Calculated properties

We ran vdW-DF on Cs₂SiBrI₅ in I4mm (remark: doubtful) and found that its hole mass (harmonic mean over directions) is 0.904 m_e. We ran revPBE+D3(BJ) on AlGa₄P₅ in Imm2 (-3.6% biaxial strain parallel to (001)) and found that its hole mass (harmonic mean over directions) is 0.245 m_e. We ran PBE on lithium niobite (LiNbO₂) (pressurized to 3 GPa) and found that its hole mass (harmonic mean over directions) is 0.656 m_e. We ran PBE+D3 on LiSbS₂ in R-3m and found that its hole mass (harmonic mean over directions) is 0.842 m_e, its shear modulus (Hill average) is 30.91 GPa, its Young's modulus (Hill average) is 76.37 GPa, its elastic constant C11 is 102.3 GPa and its elastic constant C12 is 30.17 GPa. We ran SCAN on NbZrBaKO₆ in F-43m (remark: doubtful) and found that its hole mass (harmonic mean over directions) is 1.404 m_e. We ran PBEsol on WSnO₅ in Pmn2₁ (-3.6% strain applied along the [001] axis) and found that its hole mass (harmonic mean over directions) is 2.584 m_e and its uniaxial stress, positive in tension is -6.450 GPa. When rocksalt rubidium bromide in Fm-3m ((001) plane strained biaxially by +2%, remaining dimensions unchanged) is calculated with r2SCAN, the hole mass (harmonic mean over directions) is 1.502 m_e. Experimentally, unstrained TiO2 (anatase, I41/amd) has a hole mass of 0.8 m_e. When alpha-PbO2-type titanium dioxide (-3% biaxial strain parallel to (010)) is calculated with PBE, the hole mass (harmonic mean over directions) is 1.203 m_e, the energy relative to the unstrained cell is 21.38 meV/atom and the mean in-plane stress, positive in tension is -10.62 GPa. We ran PBEsol on HfGeZrTiO8 in I-4 (+0.8% biaxial strain in the (001) plane) and found that its hole mass (harmonic mean over directions) is 2.100 m_e, its energy relative to the unstrained cell is 1.790 meV/atom and its mean in-plane stress, positive in tension is 3.779 GPa. We ran GFN1-xTB (tight binding) on beta-silicon nitride and found that its hole mass (harmonic mean over directions) is 1.674 m_e. We ran optB88-vdW on Al₃YLa₂O₉ in Cmmm (+0.8% biaxial strain parallel to (001)) and found that its hole mass (harmonic mean over directions) is 0.867 m_e. We ran LDA on NbTaLi₂O₆ in C2/c (remark: doubtful) and found that its hole mass (harmonic mean over directions) is 1.647 m_e. We ran SCAN on Ba2ZrTiO6 in Fm-3m (+1% biaxial strain in the (001) plane) (remark: doubtful) and found that its hole mass (harmonic mean over directions) is 1.264 m_e. When a 2D sheet of MnCdCl₄ (uniaxial ΔL/L0 = -2% along the in-plane direction orthogonal to a shortest lattice vector) is calculated with PBE+U (remark: doubtful), the hole mass (harmonic mean over directions) is 1.172 m_e. We ran PBEsol+D3(BJ) on Zn₂HgSeTe₂ in I-4m2 and found that its hole mass (harmonic mean over directions) is 0.093 m_e, its shear modulus (Hill average) is 16.54 GPa, its Young's modulus (Hill average) is 44.94 GPa, its elastic constant C11 is 80.24 GPa and its elastic constant C12 is 33.02 GPa. When TiTeO₄ in Cmmm (constrained to the HfTeO₄ lattice) is calculated with PBE (remark: doubtful), the hole mass (harmonic mean over directions) is 1.824 m_e. As measured, CdS (wurtzite, P63mc) has a hole mass of 0.8 m_e. When cadmium sulphide (CdS) in P6₃mc is calculated with PBEsol, the hole mass (harmonic mean over directions) is 0.302 m_e. We ran PBE on Hg₂Zn₂S₃Se in Pmm2 (+1.6% strain applied along the [100] axis) (remark: doubtful: the gap is so narrow that the bands may be inverted) and found that its hole mass (harmonic mean over directions) is 0.096 m_e. We ran GLLB-SC on tetragonal zircon BVO and found that its hole mass (harmonic mean over directions) is 0.884 m_e. We ran PBEsol on ZnBe₂Br₆ in C222 (remark: doubtful) and found that its hole mass (harmonic mean over directions) is 2.316 m_e. When Cd₃SeTe₂ in Imm2 (+0.75% biaxial strain parallel to (010)) is calculated with r2SCAN+rVV10, the hole mass (harmonic mean over directions) is 0.213 m_e, the energy relative to the unstrained cell is 0.632 meV/atom and the mean in-plane stress, positive in tension is 0.513 GPa. We ran rev-vdW-DF2 on MgBaNa₂PNO₈ in P3 (+3.6% strain applied along the [11-20] axis) (remark: doubtful) and found that its hole mass (harmonic mean over directions) is 3.560 m_e. When aluminum oxide (Al₂O₃) in Pna2₁ (+1% biaxial strain parallel to (001)) is calculated with PBEsol (remark: doubtful), the hole mass (harmonic mean over directions) is 1.497 m_e. When GaScO3 in Cm is calculated with rev-vdW-DF2 (remark: doubtful), the hole mass (harmonic mean over directions) is 2.152 m_e.